Crystal & Space group & Method & Result \\
\hline
Ba₃Ca₃GaBi₂F & Amm2, #38 & r2SCAN+rVV10 & volumetric mass density 5.08 g/cm^3; cohesive energy E_c 3.60 eV per atom \\
Gd₂Pt₃AuGe₄ & P4̄m2, #115 & r²SCAN & volumetric mass density 12.18 g/cm^3; decomposition energy (negative if stable) 10 meV/atom; cohesive energy E_c 5.24 eV per atom; D(E_F) 0.45 per eV per atom \\